Simulation summary

WAl12 in Im-3 / r2SCAN meta-GGA / density: 3.93 g/cm³ / energy above competing phases: 17 meV/atom / cohesive energy: 3.99 eV/atom / states at Fermi level: 0.27 per eV per atom; vs experiment: density 3.88 g/cm³ (cubic)
ZrInB in R-3m / r2SCAN meta-GGA / density: 7.26 g/cm³ / energy above competing phases: 89 meV/atom / cohesive energy: 5.39 eV/atom / states at Fermi level: 0.25 per eV per atom